r²SCAN+rVV10 gives Cu2IO6 (#15) a volume of 11 Å³ per atom.
DFT-r2SCAN predicts that SrNi3Ge2 (P63/mmc) has a volume of 17 Å³ per atom.